Calculated properties

crystal & space group & system & theory & remark & result \\
\hline
rhombohedral Cd3Y2O6 & R3m & - & DFT-PBEsol & - & directionally averaged hole effective mass (harmonic mean) 0.713 mₑ \\
tetragonal Na2PbF2I4 & I4/mmm & - & hybrid DFT (HSE06) & - & formation energy per atom -1.19 eV/atom \\
Hf3Sn & Pm-3n & - & DFT-PBEsol & - & formation energy per atom -0.27 eV/atom \\
Ba2SrMgS4 & P2/m & - & PET-MAD-S 1.6+D3(BJ) (machine-learned potential) & without LO-TO splitting & highest-frequency Γ mode without LO–TO splitting 280 1/cm \\
monoclinic Ag6Si2O7 & P2/c & uniaxial strain ∥ [010]: +3%, transverse dimensions constant & GW (G0W0 from PBEsol) & - & computed E_g^dir 1.397 eV; 50th-percentile optical transition energy 6.884 eV \\
hexagonal Ni7Sn & P-6m2 & (0001) plane strained biaxially by -2.4% & DFT-PBEsol & - & net spin moment 0.26 μB per atom \\
tetragonal Cd4MnPd5 & P4/mmm & - & SevenNet-l3i5 (machine-learned potential) & not the ground state & shear modulus (VRH average) 27.14 GPa; E_Hill 75.24 GPa; elastic stiffness constant C11 132.0 GPa; elastic stiffness constant C12 88.07 GPa; elastic stiffness constant C13 105.4 GPa; elastic stiffness constant C33 139.0 GPa \\
NaAgO2 & Cmcm & - & DFT-PBEsol & - & volume per atom 14.5 Å3/atom \\